Simulation summary

* Ga2AlB2N5 (Imm2), at 6 gigapascals: r²SCAN+rVV10 lowest optical phonon at the zone centre (negative if imaginary) 156.8 cm⁻¹
* Cs3KRb2Au3Br3 (Cm), on the lattice of Cs3KRb2Au3Cl3: PBEsol lowest optical phonon at the zone centre (negative if imaginary) 26.79 cm⁻¹, mean electronic relative permittivity 3.417, long-wavelength refractive index (mean over directions) 1.849
* Ca3Cd2Cu2As4 (P-3m1), in the Ca3Mg2Cu2As4 lattice: PBEsol lowest optical phonon at the zone centre (negative if imaginary) 49.73 cm⁻¹
* LaNiCuGa (R3m), -1.5% axial strain in the [1-100] direction: MACE-MPA-0 (machine-learned potential) lowest optical phonon at the zone centre (negative if imaginary) 71.23 cm⁻¹
* FeNiP (P-62m), +1.8% shear strain between [11-20] and [0001]: r2SCAN lowest optical phonon at the zone centre (negative if imaginary) 120.8 cm⁻¹
* Ni2In-type MnCoGe: HSEsol lowest optical phonon at the zone centre (negative if imaginary) -28.77 cm⁻¹
* hexagonal iron germanide, -2.4% axial strain in the [1-100] direction: PBEsol lowest optical phonon at the zone centre (negative if imaginary) 127.3 cm⁻¹
* 3R-LaCuO2, ε_biax = -2.4% in the (0001) plane: PBEsol lowest optical phonon at the zone centre (negative if imaginary) 115.5 cm⁻¹
* Hg5Se3Te2 (C2/m): PET-OMAD-S (machine-learned potential) lowest optical phonon at the zone centre (negative if imaginary) 17.33 cm⁻¹
* CsNbO3 (R3m): PBEsol lowest optical phonon at the zone centre (negative if imaginary) 154.3 cm⁻¹, mean electronic relative permittivity 4.972, long-wavelength refractive index (mean over directions) 2.230, birefringence (extraordinary less ordinary index) -0.189
* AgInAt4 (I-4), biaxially strained by +1.6% in the (001) plane, cell otherwise fixed: PBEsol lowest optical phonon at the zone centre (negative if imaginary) 17.99 cm⁻¹
* Ga2Al3As5 (Cm): HSE06 lowest optical phonon at the zone centre (negative if imaginary) 76.04 cm⁻¹
* KYS2 (R-3m), +1% biaxial strain in the (11-20) plane: PET-OMAD-S (machine-learned potential) lowest optical phonon at the zone centre (negative if imaginary) 96.05 cm⁻¹
* Hf2N2Te (Immm): PET-MAD-S 1.6 (machine-learned potential) lowest optical phonon at the zone centre (negative if imaginary) 42.53 cm⁻¹
* O1-nickel dioxide (P-3m1), -0.8% axial strain in the [1-100] direction: r²SCAN+D3(BJ) lowest optical phonon at the zone centre (negative if imaginary) 532.0 cm⁻¹
* Ba2AsTaO6 (Fm-3m): MACE-MPA-0 (machine-learned potential) lowest optical phonon at the zone centre (negative if imaginary) -192.3 cm⁻¹
* InSbS4 (P2/m), under uniaxial strain of -1.5% in the [010] direction, other dimensions fixed: HSE06+D3 lowest optical phonon at the zone centre (negative if imaginary) 72.69 cm⁻¹
* Pb3HgTe4 (Cmmm): PET-MAD-S 1.6 (machine-learned potential) lowest optical phonon at the zone centre (negative if imaginary) 17.54 cm⁻¹
* MgZn7S6Se2 (P3m1): r2SCAN lowest optical phonon at the zone centre (negative if imaginary) 29.09 cm⁻¹, mean lattice thermal conductivity at 300 K 12.47 W/(m K), lattice thermal conductivity across the c axis at 300 K 14.37 W/(m K), mean lattice thermal conductivity at 300 K with a single isotope of each element 12.99 W/(m K)
* Ti2Cd (I4/mmm), on the lattice of Ti2Zn: HISS lowest optical phonon at the zone centre (negative if imaginary) 201.4 cm⁻¹
* Ti2ZnIn (P4/mmm): HSEsol lowest optical phonon at the zone centre (negative if imaginary) 146.4 cm⁻¹
* NbTaV (Imma), under +1.5% shear between [100] and [001]: HSE06 lowest optical phonon at the zone centre (negative if imaginary) 102.5 cm⁻¹
* MgFeO2 (P4/mmm): r2SCAN (remark: doubtful: the run may have ended in a false, metastable or unconverged electronic or spin state) lowest optical phonon at the zone centre (negative if imaginary) 219.6 cm⁻¹
* HgZn4Se2Te3 (R3m), +2.4% axial strain in the [11-20] direction: r2SCAN lowest optical phonon at the zone centre (negative if imaginary) 18.26 cm⁻¹